Calculated properties

According to PET-MAD-S 1.6+D3(BJ) (machine-learned potential), monoclinic Cs<sub>4</sub>Ge<sub>3</sub>PbSb<sub>4</sub> (space group Cm, #8) has a S-wave velocity of the polycrystalline material of 1.640 km s⁻¹ and a Debye characteristic temperature from elastic data of 161.8 K.